Compound; Case; Functional; Remark; Result
Mo_6 on bare Si(100)-p(2×2) with tilted (buckled) dimers; most stable structure located, not reacted with the substrate; r²SCAN+rVV10; "this method missed its lab check; may include a change of the surface itself; an atom lies within the surface; rests on an intact structure that is metastable against reacting with the surface"; "binding energy per atom against isolated adatoms (positive if bound) 0.63 eV; energy per atom relative to the bulk metal 1.26 eV; binding energy per atom against free atoms (positive if bound) 4.73 eV; energy to split into adsorbed clusters of 4 and 2 atoms 0.33 eV; energy to split into adsorbed clusters of 3 and 3 atoms 1.29 eV"
a 3-atom Ir cluster on Al(111); lowest form found, including any reaction with the surface; RPBE; "the same calculation in r2SCAN+rVV10 missed its lab check; may include a change of the surface itself; it reacts with the surface, and a lower structure may well be missing"; "binding energy per atom against isolated adatoms (positive if bound) 1.47 eV; energy per atom relative to the bulk metal -1.17 eV; binding energy per atom against free atoms (positive if bound) 7.70 eV"
adsorbed copper cluster of 6 atoms on clean TaC(100); most stable structure located, not reacted with the substrate; DFT (PBEsol); the same calculation in r2SCAN+rVV10 missed its lab check; "binding energy per atom against isolated adatoms (positive if bound) 0.83 eV; energy to detach one atom as an isolated adatom 1.02 eV; energy per atom relative to the bulk metal 0.64 eV; binding energy per atom against free atoms (positive if bound) 3.44 eV; energy to split into adsorbed clusters of 4 and 2 atoms 1.03 eV; energy to split into adsorbed clusters of 3 and 3 atoms 1.08 eV"
cluster of 6 Cu atoms on the clean rutile TiO2(110) surface; most stable structure located, not reacted with the substrate; rev-vdW-DF2; "the same calculation in r2SCAN+rVV10 missed its lab check; depends on the slab's thickness"; "binding energy per atom against isolated adatoms (positive if bound) 0.65 eV; energy to detach one atom as an isolated adatom 0.58 eV; energy per atom relative to the bulk metal 1.12 eV; binding energy per atom against free atoms (positive if bound) 2.48 eV; energy to split into adsorbed clusters of 4 and 2 atoms 1.35 eV; energy to split into adsorbed clusters of 3 and 3 atoms 1.13 eV"
cluster of 6 Ir atoms on a WSe2 monolayer; most stable structure located, not reacted with the substrate; r²SCAN+rVV10; this method missed its lab check; "binding energy per atom against isolated adatoms (positive if bound) 2.08 eV; energy to detach one atom as an isolated adatom 2.98 eV; energy per atom relative to the bulk metal 2.96 eV; binding energy per atom against free atoms (positive if bound) 4.62 eV; energy to split into adsorbed clusters of 3 and 3 atoms 5.06 eV"
supported Rh5 cluster on CH3-modified SiO2(101) (α-cristobalite phase, Si-CH3 density 4.9 nm⁻²); most stable structure located, not reacted with the substrate; rev-vdW-DF2; "the same calculation in r2SCAN+rVV10 missed its lab check; an atom lies within the surface; rests on an intact structure that is metastable against reacting with the surface"; "binding energy per atom against isolated adatoms (positive if bound) 1.61 eV; energy to detach one atom as an isolated adatom 2.15 eV"
a 2-atom Al cluster on θ-TaN(0001), with a full layer of NH in the places of the next N; lowest form found, unreacted with the surface; DFT (PBEsol); "the same calculation in r2SCAN+rVV10 missed its lab check; an idealized termination"; "binding energy per atom against isolated adatoms (positive if bound) -0.30 eV; energy to detach one atom as an isolated adatom -0.61 eV; energy per atom relative to the bulk metal 0.33 eV; binding energy per atom against free atoms (positive if bound) 3.48 eV"
a 3-atom Nb cluster on bare TiN(100); lowest form found, unreacted with the surface; DFT (PBEsol); the same calculation in r2SCAN+rVV10 missed its lab check; "binding energy per atom against isolated adatoms (positive if bound) 1.67 eV; energy to detach one atom as an isolated adatom 2.04 eV; energy per atom relative to the bulk metal 2.06 eV"
cluster of 5 W atoms on a MoS2 monolayer; most stable structure located, not reacted with the substrate; rev-vdW-DF2; "the same calculation in r2SCAN+rVV10 missed its lab check; rests on an intact structure that is metastable against reacting with the surface"; "binding energy per atom against isolated adatoms (positive if bound) 3.19 eV; energy to detach one atom as an isolated adatom 3.92 eV; energy per atom relative to the bulk metal 3.24 eV; binding energy per atom against free atoms (positive if bound) 5.49 eV"
a 3-atom Cu cluster on Co(0001); lowest form found, unreacted with the surface; RPBE; the same calculation in r2SCAN+rVV10 missed its lab check; "binding energy per atom against isolated adatoms (positive if bound) 0.17 eV; energy to detach one atom as an isolated adatom 0.35 eV; energy per atom relative to the bulk metal 0.35 eV; binding energy per atom against free atoms (positive if bound) 2.69 eV"
3-atom Mo cluster on Mo(110), with half a layer of O in threefold hollows (2×1); putative global minimum, including any reaction with the surface; RPBE; "the same calculation in r2SCAN+rVV10 missed its lab check; it reacts with the surface, and a lower structure may well be missing"; "binding energy per atom against isolated adatoms (positive if bound) 1.12 eV; energy per atom relative to the bulk metal 0.90 eV; binding energy per atom against free atoms (positive if bound) 4.75 eV"
cluster of 5 Co atoms on a WS2 monolayer; most stable structure located, not reacted with the substrate; DFT (PBEsol); the same calculation in r2SCAN+rVV10 missed its lab check; "binding energy per atom against isolated adatoms (positive if bound) 0.59 eV; energy to detach one atom as an isolated adatom 0.50 eV; energy per atom relative to the bulk metal 2.06 eV; binding energy per atom against free atoms (positive if bound) 3.75 eV"